Simulation summary

Within DFT-r2SCAN, HfCo4Pt in F-43m is found to have a cell length a of 6.770 Å, a D$_{calc}$ of 13.04 g/cc and an average nearest-neighbor distance of 2.528 Å.
Within MGGAC, cubic Co$_{3}$Si in Pm-3m is found to have a D(E) averaged from about 0.2 eV below to about 0.2 eV above E$_{F}$ of 1.138 states/eV per atom, a mean Fermi velocity ⟨v$_{F}$⟩ of 2.843 10⁵ m/s, a spin polarisation near the Fermi level of -67.15 % and a maximum local spin moment of 1.702 Bohr magnetons.
rhombohedral Ga$_{4}$AlBN$_{6}$ in R3 (at 4 GPa) was studied in DFT-PBEsol, where its lowest zone-center optical phonon frequency (negative if imaginary) equals 160.5 cm^-1.
Within DFT-HSE06, CoCu8 in I4/mmm is found to have a V/N of 12 Å^3/atom.
orthorhombic Ta$_{2}$Mn$_{2}$IrRh$_{3}$ in Fmmm was studied in DFT-PBEsol, where its avg. distance from Rh to its 12 NNs equals 2.703 Å.
Zr2TiGeO8 in C222 was studied in PET-OMAD-S (machine-learned potential), where its mean κ$_{lat}$ (T = 300 K) equals 4.839 W/mK and its isotropic average of the lattice thermal conductivity tensor at 300 K in the absence of isotopic disorder equals 4.856 W/mK.
Within Stillinger-Weber (force field), monoclinic HgZn$_{3}$SeTe$_{2}$S in Pm is found to have a V/N of 26 Å^3/atom.
Within DFT-r2SCAN, Ca2AuCu in Amm2 is found to have a cell length a of 4.398 Å, a lattice constant b of 4.117 Å, a unit-cell parameter c of 10.81 Å, a D$_{calc}$ of 5.779 g/cc and an average nearest-neighbor distance of 2.839 Å.
tetragonal TaNb$_{4}$ in I4/mmm (on the lattice of TaMo4) was studied in DFT-r2SCAN, where its calculated energy gap equals 0.0 eV.
Within DFT-r2SCAN, cubic AuNbF$_{6}$ in Fm-3m is found to have a ΔH$_{f}$ of -2.6 eV per atom.
La3Zn2Ga in P4/mmm was studied in r2SCAN+D3(BJ)-ATM, where its D(E) averaged from about 0.2 eV below to about 0.2 eV above E$_{F}$ equals 1.011 states/eV per atom.
Within DFT-r2SCAN, orthorhombic In$_{2}$Ga$_{2}$P$_{3}$Sb in Cmm2 is found to have a V/N of 25 Å^3/atom.
monoclinic Zn$_{2}$SnSeS$_{3}$ in Cm was studied in GW (G0W0@PBEsol), where its calculated lowest direct bandgap equals 2.608 eV.
Within DFT-r2SCAN, rhombohedral BaNi$_{3}$ in R-3m (+2% uniaxial strain along [0001]) is found to have a V/N of 20 Å^3/atom.
Within PET-OMAD-S (machine-learned potential), rhombohedral AgAuSn in R-3m is found to have a V/N of 21 Å^3/atom.
Within DFT-PBEsol, tetragonal ordered Ba$_{0.5}$Ca$_{0.5}$O in P4/mmm is found to have a Γ-point frequency of the computational cell's topmost phonon branch of 355.9 cm^-1.